| Formula | Space group | Method | Result |
|---|---|---|---|
| Bi$_2$MgMnO$_6$ | No. 14 | r2SCAN+U | average atomic basin volume of bismuth from Bader analysis 16.4 Å^3; average atomic basin volume of magnesium from Bader analysis 4.5 Å^3; average atomic basin volume of manganese from Bader analysis 6.6 Å^3; average atomic basin volume of oxygen from Bader analysis 12.1 Å^3 |
| Ti$_4$MoCu | No. 123 | DFT (r2SCAN) | E$_{form}$ -0.02 eV per atom |